MoO(NH$_3$)Cl$_2$* on the Mo/N-terminated β-Mo$_2$N(001) surface was studied in rev-vdW-DF2 (remark: some starts fell apart, so it may be short-lived), where its Mo-O bond length within the adsorbate equals 1.89 Å.
MoO$_2$Br$_2$ on Si-terminated Mo$_3$Si(110) was studied in rev-vdW-DF2, where its Mo-O bond length within the adsorbate equals 2.06 Å.
Within rev-vdW-DF2, MoOCp adsorbed on Mo(111) is found to have a Mo-O bond length within the adsorbate of 1.97 Å.